Computed values

trigonal S3SeTi2 (P-3m1) by r2SCAN+D3(BJ) -> electronic density of states near the Fermi level (within about 0.4 eV) 0.192 states/eV per atom
MgIn2Sc3Cu6 (Immm) by DFT-PBEsol -> electronic density of states near the Fermi level (within about 0.4 eV) 0.477 states/eV per atom, VRH shear modulus G 47.21 GPa, Young's modulus (Voigt–Reuss–Hill average) 122.8 GPa, highest Γ-point phonon frequency of the simulation cell 290.6 cm⁻¹, mixing enthalpy with respect to Fm-3m MgScCu2 and Fm-3m InScCu2 3.367 meV atom⁻¹, VRH Poisson's ratio 0.301
tetragonal MnPdTiZr (P4mm) by BEEF-vdW -> electronic density of states near the Fermi level (within about 0.4 eV) 0.823 states/eV per atom
orthorhombic CuFePdPt (F222) by DFT (LDA) -> electronic density of states near the Fermi level (within about 0.4 eV) 0.712 states/eV per atom, electron spin polarization in an energy window around E_F -50.37 %, largest on-site spin moment 3.058 Bohr magnetons
monoclinic Pt2VW (C2/m) by DFT-r2SCAN -> electronic density of states near the Fermi level (within about 0.4 eV) 0.713 states/eV per atom
Zr2STe2Se (Cm) by LAK -> electronic density of states near the Fermi level (within about 0.4 eV) 0.117 states/eV per atom
monoclinic MoNi6Ru3W2 (C2/m) by GAM -> electronic density of states near the Fermi level (within about 0.4 eV) 0.853 states/eV per atom, mixing enthalpy with respect to P4/mmm WRuNi2 and P4/mmm MoRuNi2 -0.482 meV atom⁻¹
orthorhombic HfSc3 (Immm) by BEEF-vdW -> electronic density of states near the Fermi level (within about 0.4 eV) 1.578 states/eV per atom
TiRh2Al3 (P4/mmm) by mBEEF -> electronic density of states near the Fermi level (within about 0.4 eV) 0.432 states/eV per atom
orthorhombic Au2PSbSr2 (Amm2) by rev-vdW-DF2 -> electronic density of states near the Fermi level (within about 0.4 eV) 0.201 states/eV per atom
NbV2 (Fd-3m) by DFT (LDA) -> electronic density of states near the Fermi level (within about 0.4 eV) 1.322 states/eV per atom
tetragonal Au5F8In (I-4), at the lattice parameters of Ag5InF8 by vdW-DF2 -> electronic density of states near the Fermi level (within about 0.4 eV) 0.508 states/eV per atom
hexagonal CrNiP (P-62m) by PBEsol+SOC -> electronic density of states near the Fermi level (within about 0.4 eV) 0.746 states/eV per atom, largest on-site spin moment 2.426 Bohr magnetons, maximum on-site orbital magnetic moment (absolute value) 0.017 Bohr magnetons
ScRhCuSi2 (F222) by r2SCAN+SOC -> electronic density of states near the Fermi level (within about 0.4 eV) 0.537 states/eV per atom
rhombohedral AgPd3PtSr (R3m) by WC -> electronic density of states near the Fermi level (within about 0.4 eV) 0.620 states/eV per atom
orthorhombic CrPtZr2 (Cmmm) by vdW-DF2 -> electronic density of states near the Fermi level (within about 0.4 eV) 0.804 states/eV per atom, electron spin polarization in an energy window around E_F -26.17 %, largest on-site spin moment 0.704 Bohr magnetons